HSE06 on r2SCAN geometries run on a-In2O3, O atom (neighbours In at 2.12 Å (which has 5 O), In at 2.15 Å (5 O), In at 2.15 Å (4 O), In at 2.52 Å (6 O); 2.73 Å from the defect) at an O vacancy (charge +1; the missing O was bonded to 3 In; nearest metals In at 1.9 Å, In at 2.0 Å, In at 2.9 Å, In at 3.6 Å and In at 3.7 Å) (remark: a learned potential made the glass; it may ionize in a larger cell; this form is never the stable one in HSE06) finished: site-projected s spin magnetisation (PAW sphere) = 0.008 electrons, α minus β p-electron population in the atom's PAW sphere = 0.038 electrons
rev-vdW-DF2//r2SCAN+rVV10 run on hydroxylated monoclinic ZrO2(001), with 7.5 bridging OH per nm², reaction O-H* + HfCp(NMe2)3 → O-Hf(C5H5)(NMe2)2* + HNMe2 (first ligand exchange), computational cell spanning 1.07 nm^2 (remark: not checked against measurements; includes a rearrangement after desorption) finished: energy change on desorption of the product molecule (adsorbed → gas) = -0.18 eV
HSE06//r2SCAN+rVV10 run on restructured amorphous SiO2 surface bearing OH groups following uptake of 4.1 HCl per nm², removal of one surface atom as H2O(g), in-plane supercell area: 1.45 nm2 (remark: not checked against measurements; a rebuilt layer, which a real surface needn't reach; an upper bound; one patch of a glass that a learned potential made) finished: energy cost of removal at the easiest site found, with any ligands abstracted from the surface = 0.77 eV
harmonic transition-state theory on r2SCAN+rVV10//rev-vdW-DF2 run on CH3NC* ⟶ CH2NC* + H* at the Si-terminated (011) facet of RhSi (MnP structure type, lattice constants b < a < c) (remark: the same calculation in rev-vdW-DF2 missed its lab check on barriers) finished: log10(kf/s⁻¹) at 200 °C = 0.5, log10(kf/s⁻¹) at 300 °C = 2.7, log10(kf/s⁻¹) at 400 °C = 4.3, 300 °C reverse rate constant per site at unit coverages, log10(k/s⁻¹) = 2.4
transition-state theory on r2SCAN+rVV10 run on bare Cu(111), reaction [C4H10O3P]* + HfCp(NMe2)3 → NMe2* + [C4H10O3P]Hf(C5H5)(NMe2)2* (HfCp(NMe2)3 = (cyclopentadienyl)tris(dimethylamido)hafnium) at a full inhibitor layer of butylphosphonic acid (bound by BuPO3H2 → PC4H10O3* + ½ H2; 5.4 per nm²), 1.48 nm² cell, gas at 10 Pa (remark: not checked against measurements; a higher saddle may lie on the way; a surface atom is drawn up, over an unknown barrier; an inhibitor lifts off the surface, over an unknown barrier; from a constrained structure, not a true saddle; the true top may be higher; with estimated vibrations) finished: Arrhenius activation energy referenced to the adsorbed state at 250 °C = 1.26 eV, log10 of the forward prefactor in s⁻¹ at 250 °C, with the adsorbed state as the initial state = 12.7, log10 of the rate constant from the adsorbed state in s⁻¹ at 250 °C = 0.6, log10 of the site-normalised forward rate (s⁻¹) at 250 °C, reverse step neglected = -9.9
PBEsol on HSE06 geometries run on 4H-silicon carbide, B-H pair (B(C)–H(i)), 4H polytype, charge -1, spin 1/2, on the quasi-cubic site of C, about Cs symmetry, nucleus: H with 1 B at 1.31 Å and 2 Si at 1.68 to 1.70 Å, part of the defect and with the most spin (remark: this charge is never the stable one) finished: A_iso(¹H) = 113 MHz, ¹H anisotropic hyperfine constant b (A∥ = a + 2b) = 5.42 MHz, spin density integrated over the atom's Voronoi cell = 0.119 electrons
PBE0-D3(BJ)/SMD//B3LYP-D4 with 12 explicit outer waters run on complex formation in water (C5H8NO2⁻ + [Ru(H2O)6]³⁺ ⇌ [Ru(C5H8NO2)(H2O)4]²⁺ + 2 H2O), ligand, in any protonation state: L-prolinate (remark: the same calculation in ωB97M-V/SMD missed its lab check; the method's mean absolute error on like measurements is 2.2 log units) finished: log K for binding at 25 °C = 16.4
rev-vdW-DF2 run on cyclo[C(CHCH)CHCHCHCHCH] adsorbed on Mo(111) (remark: this method missed its lab check) finished: E_form using CH4 gas and H2 gas as references = 6.28 eV